Computed values

transition-state theory on HSE06-D3(BJ)//r²SCAN+rVV10 with a ωB97M-V cluster correction run on NH2/NH-terminated β-Si3N4(0001) (6.0 and 6.0 nm⁻², respectively), reaction N-Ta(NH2)2(NMe2)2* + NH3 → N-Ta(NH2)3(NMe2)* + HNMe2 (co-reactant's ligand exchange; following N-H* + Ta(NMe2)5 → N-Ta(NMe2)4* + HNMe2 and then N-Ta(NMe2)4* + NH3 → N-Ta(NH2)(NMe2)3* + HNMe2 and then N-Ta(NH2)(NMe2)3* + NH3 → N-Ta(NH2)2(NMe2)2* + HNMe2; the grafted Ta is bonded to one NH of the surface), 1.50 nm² supercell (remark: r2SCAN+rVV10 missed its lab check on barriers) finished: log10 of the rate constant of crossing the barrier in s⁻¹ (from the adsorbed state, 300 °C) = 4.4, log10 of the rate constant of crossing the barrier in s⁻¹ (from the adsorbed state, 400 °C) = 5.4
transition-state theory on r²SCAN+rVV10 run on adsorbate-free Ta(110), reaction Me* + H* → CH4 (ligand's removal by adsorbed hydrogen; following CH4 → Me* + H*), 1.23 nm² surface cell (remark: not checked against measurements) finished: log10 of the rate constant of crossing the barrier in s⁻¹ (100 °C) = -14.4, log10 of the rate constant of crossing the barrier in s⁻¹ (200 °C) = -8.3, log10 of the rate constant of crossing the barrier in s⁻¹ (300 °C) = -4.4, log10 of the rate constant of crossing the barrier in s⁻¹ (400 °C) = -1.6
transition-state theory on rev-vdW-DF2//r²SCAN+rVV10 run on otherwise clean GaAs(110) surface, reaction H* + H* → H2(g) (recombinative desorption) at two bonded surface atoms (Ga-H and Bi-H), 1.35 nm² surface cell (remark: r2SCAN+rVV10 missed its lab check on barriers) finished: log10 of the rate constant of crossing the barrier in s⁻¹ (400 °C) = 8.5, log10 of the rate constant of crossing the barrier in s⁻¹ (550 °C) = 9.3, log10 of the rate constant of crossing the barrier in s⁻¹ (700 °C) = 9.8
transition-state theory on rev-vdW-DF2//r²SCAN+rVV10 run on θ-TaN(0001), with a full layer of NH in the places of the next N, reaction N-H* + MoO2Cl2 → N-MoO2Cl* + HCl (first ligand exchange), 0.89 nm² surface cell (remark: r2SCAN+rVV10 missed its lab check on barriers; a higher saddle may lie on the way; a lower path may exist; a structure isn't fully relaxed; its electronic state is in doubt) finished: log10 of the rate constant of crossing the barrier in s⁻¹ (from the adsorbed state, 100 °C) = -1.2, log10 of the rate constant of crossing the barrier in s⁻¹ (from the adsorbed state, 200 °C) = 1.5, log10 of the rate constant of crossing the barrier in s⁻¹ (from the adsorbed state, 300 °C) = 3.2, log10 of the rate constant of crossing the barrier in s⁻¹ (from the adsorbed state, 400 °C) = 4.4
transition-state theory on HSE06-D3(BJ)//r²SCAN+rVV10 with a ωB97M-V cluster correction run on α-cristobalite SiO2(101) with 4.9 single silanols per nm², etch step (*O)3Si(NH2) + HCl(g) → (*O)2SiCl(NH2) + *OH (HCl breaking the Si-O back bond), 1.63 nm² cell (remark: r2SCAN+rVV10 missed its lab check on barriers; a higher saddle may lie on the way; a proton is already shared or passed in the adsorbed state) finished: log10 of the rate constant of crossing the barrier in s⁻¹ (from the adsorbed state, 25 °C) = -18.9, log10 of the rate constant of crossing the barrier in s⁻¹ (from the adsorbed state, 250 °C) = -5.3, log10 of the rate constant of crossing the barrier in s⁻¹ (from the adsorbed state, 600 °C) = 2.0
transition-state theory on r²SCAN+rVV10 run on HfF4(100) slab, ligand transfer F* + AlCl2(CH3) → Cl* + AlFCl(CH3), which hands Cl to a top Hf atom (originally bonded to 6 F), 1.52 nm² surface cell (remark: this method missed its lab check on barriers; the products lie above the transition state) finished: log10 of the rate constant of crossing the barrier in s⁻¹ (from the start of the path, 150 °C) = 11.1, log10 of the rate constant of crossing the barrier in s⁻¹ (from the start of the path, 250 °C) = 11.2, log10 of the rate constant of crossing the barrier in s⁻¹ (from the start of the path, 350 °C) = 11.4
transition-state theory on rev-vdW-DF2//r²SCAN+rVV10 run on a-Ta2O5 surface with an areal OH density of 4.7 × 10¹⁴ cm⁻², reaction O-AlMe2* + H2O → O-AlMe(OH)* + CH4 (co-reactant's ligand exchange; following O-H* + AlMe3 → O-AlMe2* + CH4; the grafted Al is bonded to one O and one OH of the surface), 1.27 nm² supercell (remark: r2SCAN+rVV10 missed its lab check on barriers; a lower path may exist; one patch of a glass that a learned potential made) finished: log10 of the rate constant of crossing the barrier in s⁻¹ (from the adsorbed state, 300 °C) = 4.3, log10 of the rate constant of crossing the barrier in s⁻¹ (from the adsorbed state, 400 °C) = 5.4
transition-state theory on HSE06-D3(BJ)//r²SCAN+rVV10 with a ωB97M-V cluster correction run on Si(110), with one H on each top Si atom, reaction Si-H* + Si2Cl6 → Si-Si(SiCl3)Cl2* + HCl (ligand exchange on a hydrogen-ended surface; SiCl3 = trichlorosilyl), 1.25 nm² cell (remark: not checked against measurements) finished: log10 of the rate constant of crossing the barrier in s⁻¹ (from the adsorbed state, 300 °C) = -11.5, log10 of the rate constant of crossing the barrier in s⁻¹ (from the adsorbed state, 400 °C) = -7.9
transition-state theory on rev-vdW-DF2//r²SCAN+rVV10 run on H-terminated Ge(110) (one H per surface Ge atom), etch step (*Ge)(*GeH)GeF2 + HF(g) + HF(g) → (*GeH)GeF3 + *GeH + HF(g) (HF breaking the Ge-Ge back bond, with a second HF as the proton's relay; once the site has reacted with 1 HF), 1.36 nm² surface cell (remark: r2SCAN+rVV10 missed its lab check on barriers; a higher saddle may lie on the way; the relay never takes the proton) finished: log10 of the rate constant of crossing the barrier in s⁻¹ (from the adsorbed state, 25 °C) = -12.4, log10 of the rate constant of crossing the barrier in s⁻¹ (from the adsorbed state, 250 °C) = -1.7, log10 of the rate constant of crossing the barrier in s⁻¹ (from the adsorbed state, 600 °C) = 4.0
transition-state theory on HSE06-D3(BJ)//r²SCAN+rVV10 run on bare InP(110), reaction Ga(C2H5)3(g) → Ga(C2H5)2* + C2H5* (dissociative adsorption; Ga(C2H5)2 goes to the P atom and C2H5 to the In atom) at two bonded surface atoms (bare In and bare P), 1.47 nm² supercell (remark: r2SCAN+rVV10 missed its lab check on barriers; a higher saddle may lie on the way) finished: log10 of the rate constant of crossing the barrier in s⁻¹ (from the adsorbed state, 400 °C) = 8.9, log10 of the rate constant of crossing the barrier in s⁻¹ (from the adsorbed state, 550 °C) = 9.5, log10 of the rate constant of crossing the barrier in s⁻¹ (from the adsorbed state, 700 °C) = 9.9
transition-state theory on RPBE//r²SCAN+rVV10 run on otherwise Cl-passivated Ge(001)-2×1 surface, reaction CH3* + H* → CH4(g) (recombinative desorption) at the two atoms of one dimer (Ge-CH3 and Sn-H), 2.56 nm² surface cell (remark: r2SCAN+rVV10 missed its lab check on barriers; the surface rearranged as it relaxed) finished: log10 of the rate constant of crossing the barrier in s⁻¹ (300 °C) = -1.8, log10 of the rate constant of crossing the barrier in s⁻¹ (400 °C) = 0.5, log10 of the rate constant of crossing the barrier in s⁻¹ (500 °C) = 2.1
transition-state theory on rev-vdW-DF2//r²SCAN+rVV10 run on hydroxylated m-HfO2(-111), OH_t = 2.3 nm⁻² and OH_br = 2.3 nm⁻² (t = terminal, br = bridging), reaction O-H* + O-Zr(C5H5)(NMe2)2* → (O)2Zr(C5H5)(NMe2)* + HNMe2 (later ligand exchange; following O-H* + ZrCp(NMe2)3 → O-Zr(C5H5)(NMe2)2* + HNMe2; the grafted Zr is bonded to two O of the surface), 1.31 nm² surface cell (remark: r2SCAN+rVV10 missed its lab check on barriers; a higher saddle may lie on the way; the products lie above the transition state) finished: log10 of the rate constant of crossing the barrier in s⁻¹ (100 °C) = 0.1, log10 of the rate constant of crossing the barrier in s⁻¹ (200 °C) = 2.9, log10 of the rate constant of crossing the barrier in s⁻¹ (300 °C) = 4.8, log10 of the rate constant of crossing the barrier in s⁻¹ (400 °C) = 6.0
transition-state theory on rev-vdW-DF2//r²SCAN+rVV10 run on Si0.5Ge0.5(100)-(2×1), with one Cl on each dimer atom, etch step (*Ge)2SiCl2 → the surface without it + SiCl2(g) (SiCl2 leaving; once the site has reacted with 1 HCl), at the Si that starts bonded to Cl at 2.05, Cl at 2.07, Ge at 2.40 and Ge at 2.41 Å, whose 2.41 Å bond breaks, whose 2.40 Å bond breaks, 1.22 nm² cell (remark: r2SCAN+rVV10 missed its lab check on barriers; includes the strain of a crowded layer; one random arrangement of the alloy; the products lie above the transition state; the saddle may be that of another motion) finished: log10 of the rate constant of crossing the barrier in s⁻¹ (25 °C) = -7.0, log10 of the rate constant of crossing the barrier in s⁻¹ (250 °C) = 2.0, log10 of the rate constant of crossing the barrier in s⁻¹ (600 °C) = 6.8
transition-state theory on r²SCAN+rVV10 run on otherwise clean InAs(110), reaction CH3* + H* → CH4(g) (recombinative desorption) at two top atoms that face each other across a trough (In-CH3 and As-H), 1.57 nm² cell (remark: this method missed its lab check on barriers) finished: log10 of the rate constant of crossing the barrier in s⁻¹ (400 °C) = 5.6, log10 of the rate constant of crossing the barrier in s⁻¹ (550 °C) = 6.8, log10 of the rate constant of crossing the barrier in s⁻¹ (700 °C) = 7.6
transition-state theory on rev-vdW-DF2//r²SCAN+rVV10 run on hydroxylated rutile SnO2(110) with 4.7 terminal and 4.7 bridging OH groups per nm², reaction O-ZnMe* + H2O → O-Zn(OH)* + CH4 (co-reactant's ligand exchange; following O-H* + ZnMe2 → O-ZnMe* + CH4; the grafted Zn is bonded to one O and one OH of the surface), 1.29 nm² surface cell (remark: r2SCAN+rVV10 missed its lab check on barriers; sensitive to the slab's thickness) finished: log10 of the rate constant of crossing the barrier in s⁻¹ (from the adsorbed state, 300 °C) = 3.3, log10 of the rate constant of crossing the barrier in s⁻¹ (from the adsorbed state, 400 °C) = 4.6
transition-state theory on rev-vdW-DF2//r²SCAN+rVV10 run on clean InN(000-1)-2×2 with In adatoms, reaction GaCl3(g) → GaCl2* + Cl* (dissociative adsorption; GaCl2 goes to the In adatom and Cl to the N rest atom) at an adatom and the nearest rest atom (bare In and bare N), 1.30 nm² cell (remark: r2SCAN+rVV10 missed its lab check on barriers; a higher saddle may lie on the way; a spin crossing wasn't calculated) finished: log10 of the rate constant of crossing the barrier in s⁻¹ (from the adsorbed state, 400 °C) = -11.0, log10 of the rate constant of crossing the barrier in s⁻¹ (from the adsorbed state, 550 °C) = -6.4, log10 of the rate constant of crossing the barrier in s⁻¹ (from the adsorbed state, 700 °C) = -3.2
transition-state theory on HSE06-D3(BJ)//r²SCAN+rVV10 run on hydroxylated α-Al2O3(0001), with 15.3 bridging OH per nm², reaction O-H* + (O)2GaEt* → (O)3Ga* + C2H6 (later ligand exchange; following O-H* + GaEt3 → O-GaEt2* + C2H6 and then O-H* + O-GaEt2* → (O)2GaEt* + C2H6; the grafted Ga is bonded to two O and one OH of the surface), 1.37 nm² supercell (remark: r2SCAN+rVV10 missed its lab check on barriers) finished: log10 of the rate constant of crossing the barrier in s⁻¹ (100 °C) = -7.3, log10 of the rate constant of crossing the barrier in s⁻¹ (200 °C) = -3.1, log10 of the rate constant of crossing the barrier in s⁻¹ (300 °C) = -0.3, log10 of the rate constant of crossing the barrier in s⁻¹ (400 °C) = 1.7
transition-state theory on rev-vdW-DF2//r²SCAN+rVV10 run on adsorbate-free Al(111), reaction TaCl5 → TaCl4* + Cl* (dissociative adsorption), 1.10 nm² surface cell (remark: r2SCAN+rVV10 missed its lab check on barriers) finished: log10 of the rate constant of crossing the barrier in s⁻¹ (from the adsorbed state, 100 °C) = 11.2, log10 of the rate constant of crossing the barrier in s⁻¹ (from the adsorbed state, 200 °C) = 11.6, log10 of the rate constant of crossing the barrier in s⁻¹ (from the adsorbed state, 300 °C) = 11.8, log10 of the rate constant of crossing the barrier in s⁻¹ (from the adsorbed state, 400 °C) = 11.9
transition-state theory on HSE06-D3(BJ)//r²SCAN+rVV10 with a CCSD(T) cluster correction run on 4H-polytype SiC(0001) carrying one OH on every surface Si atom, reaction O-H* + InMe3 → O-InMe2* + CH4 (first ligand exchange), 0.98 nm² supercell (remark: r2SCAN+rVV10 missed its lab check on barriers; on the hexagonally stacked one of this polytype's two terraces) finished: log10 of the rate constant of crossing the barrier in s⁻¹ (from the adsorbed state, 300 °C) = 7.2, log10 of the rate constant of crossing the barrier in s⁻¹ (from the adsorbed state, 400 °C) = 8.0
transition-state theory on r²SCAN+rVV10 run on wurtzite ZnO(10-10), hydroxylated with 3.0 nm⁻² terminal OH, 3.0 nm⁻² bridging OH and 3.0 nm⁻² H2O, reaction O-H* + WF6 → O-WF5* + HF (first ligand exchange), 1.34 nm² surface cell (remark: this method missed its lab check on barriers; other bonds change too) finished: log10 of the rate constant of crossing the barrier in s⁻¹ (from the adsorbed state, 100 °C) = -2.3, log10 of the rate constant of crossing the barrier in s⁻¹ (from the adsorbed state, 200 °C) = 0.9, log10 of the rate constant of crossing the barrier in s⁻¹ (from the adsorbed state, 300 °C) = 3.0, log10 of the rate constant of crossing the barrier in s⁻¹ (from the adsorbed state, 400 °C) = 4.5
transition-state theory on r²SCAN+rVV10 run on β-ZrF4 (100) surface, ligand transfer F* + GaCl3 → Cl* + GaFCl2, which hands Cl to a top Zr atom (originally bonded to 6 F), 1.54 nm² surface cell (remark: this method missed its lab check on barriers; a higher saddle may lie on the way; the products lie above the transition state) finished: log10 of the rate constant of crossing the barrier in s⁻¹ (from the adsorbed state, 150 °C) = 6.7, log10 of the rate constant of crossing the barrier in s⁻¹ (from the adsorbed state, 250 °C) = 7.7, log10 of the rate constant of crossing the barrier in s⁻¹ (from the adsorbed state, 350 °C) = 8.4
transition-state theory on rev-vdW-DF2//r²SCAN+rVV10 run on otherwise hydrogen-covered AlN(0001) surface, reaction NH3(g) + C2H5* → NH2* + C2H6(g) (exchange with a surface group; the molecule's H atom bonds to the surface group's C atom, and the rest of the molecule stays on the surface) at a surface Al atom, θ_H = 0.75 ML, neighbouring Al site occupied by H, cell area 1.00 nm² (remark: not checked against measurements; a higher saddle may lie on the way; the barrier may be largely the molecule's release from another site) finished: log10 of the rate constant of crossing the barrier in s⁻¹ (from the adsorbed state, 1100 °C) = 8.6, log10 of the rate constant of crossing the barrier in s⁻¹ (from the adsorbed state, 1350 °C) = 9.3, log10 of the rate constant of crossing the barrier in s⁻¹ (from the adsorbed state, 1600 °C) = 9.8
transition-state theory on HSE06-D3(BJ)//r²SCAN+rVV10 run on (010)-oriented β-Ga2O3 with a hydroxylated surface, 5.8 terminal and 5.8 bridge-bonded OH per nm², reaction O-GaEt2* + N2O → O-GaEt(OEt)* + N2 (oxidant's insertion; following O-H* + GaEt3 → O-GaEt2* + C2H6; the grafted Ga is bonded to one O and one OH of the surface), 1.37 nm² surface cell (remark: not checked against measurements) finished: log10 of the rate constant of crossing the barrier in s⁻¹ (from the adsorbed state, 300 °C) = -7.2, log10 of the rate constant of crossing the barrier in s⁻¹ (from the adsorbed state, 400 °C) = -4.2
transition-state theory on rev-vdW-DF2//r²SCAN+rVV10 run on δ-ZnCl2(100), ligand transfer Cl* + Hacac → acac* + HCl, which hands acac to a top Zn atom (originally bonded to 4 Cl), 1.82 nm² cell (remark: r2SCAN+rVV10 missed its lab check on barriers; a lower path may exist; the products lie above the transition state) finished: log10 of the rate constant of crossing the barrier in s⁻¹ (from the adsorbed state, 150 °C) = -2.5, log10 of the rate constant of crossing the barrier in s⁻¹ (from the adsorbed state, 250 °C) = 0.5, log10 of the rate constant of crossing the barrier in s⁻¹ (from the adsorbed state, 350 °C) = 2.6